* Zr-Ti-Ga compound Zr<sub>2</sub>TiGa<sub>2</sub> [P4/mbm], (100) surface plane, film 3.5 angstroms in thickness: r2SCAN magnetic moment per atom 0.7 μ_B/atom
* In<sub>8</sub>P<sub>5</sub>As<sub>3</sub> [P3m1], neutral antisite In on the P sublattice (site 1 of 5), 48-atom host supercell, chemical potentials taken from the elemental phases: MACE-MPA-0 (machine-learned potential) E<sub>form</sub> 1.5 eV